Calculated properties

crystal & case & method & result \\
\hline
alpha-cristobalite SiO$_2$ (101) surface carrying 4.9 × 10¹⁴ single silanols/cm² & band of the O-H stretch of weakly hydrogen-bonded OH bonded to Si (2 modes per cell) at the reacting site before the step O-H* + Mo(NtBu)2(NMe2)2 → O-Mo(NtBu)2(NMe2)* + HNMe2, cell area 1.6 nm² & r2SCAN+rVV10 & average bond length for the stretching mode 0.968 Å; Cartesian IFC between the bonded atoms in the bond direction 47.1 eV/Å²; HB length (H...O) 2.30 Å \\
(110)-oriented germanium with hydrogen surface termination outside the reaction site & band of the Ge-H stretch of GeH bonded to three Ge (one mode per cell) at the reacting site before the step AsH3(g) → AsH2* + H* (at two bonded surface atoms (bare Ge and bare Ge)), cell area 1.4 nm² & DFT-PBEsol & average bond length for the stretching mode 1.558 Å \\